Calculations on the Hf_Zr–Oᵢ complex in monoclinic ZrO₂ (charge +1, spin 1/2, about C1 symmetry, nucleus: Zr with 8 O at 2.07 to 2.58 Å, 2.58 Å from the atom with the most spin) with DD-PBE0 on HSE06 geometries (remark: this charge is never the stable one) yield a quadrupole coupling eQVzz/h of ⁹¹Zr of -26.7 MHz and a net spin on the atom (in its Voronoi cell) of -0.004 electrons.

Calculations on La on Hf's site next to Ti on Hf's site in HfZrO4 in Pc (polar orthorhombic phase, Hf and Zr in alternate (001) planes, charge 0, spin 1/2, about C1 symmetry, nucleus: Zr with 7 O at 2.03 to 2.29 Å, 2.26 Å from the atom with the most spin) with DD-PBE0 on HSE06 geometries (remark: not checked against measurements; a lower, rearranged state exists) yield a quadrupole coupling eQVzz/h of ⁹¹Zr of -32.4 MHz.